formula & case & theory & remark & log10 of the reactive sticking coefficient at 300 °C, neglecting site blocking by the layer \\
\hline
reaction AlH3(N(CH3)3)* → AlH2(N(CH3)3)* + H* on Mo(110) precovered with 3.6 N(CH3)2 per nm² & surface cell area 1.12 nm² & harmonic transition-state theory on r2SCAN+rVV10//rev-vdW-DF2 & the same calculation in rev-vdW-DF2 missed its lab check on clean surfaces' barriers; the layer rearranges into a higher form than its reference, and a lower one may exist; may be too fast, as any rise to the separated fragments isn't counted & 0.0 \\
HCOOH* → HCOO* + H* on Rh(111) precovered with 3.0 CH2CHCH2/nm² & surface cell area 1.01 nm² & harmonic transition-state theory on RPBE//rev-vdW-DF2 & any barrier to entering the layer is left out & -7.9 \\
(CH3)2NNH2* → CH3N(CH2)NH2* + H* on Ir(111) precovered with 7.8 CO/nm² & surface cell area 1.03 nm² & harmonic transition-state theory on r2SCAN+rVV10//rev-vdW-DF2 & the same calculation in rev-vdW-DF2 missed its lab check on clean surfaces' barriers; the layer rearranges into a higher form than its reference, and a lower one may exist; any barrier to entering the layer is left out; may be too fast, as any rise to the separated fragments isn't counted & -1.7 \\
the reaction HI* → H* + I* on Ru(0001) precovered with 3.1 Me-amd per nm² & 1.59 nm² cell, Me-amd: N,N'-dimethylacetamidinate & harmonic transition-state theory on RPBE//rev-vdW-DF2 & any barrier to entering the layer is left out; the saddle is mainly another motion than the bond's breaking & -15.6 \\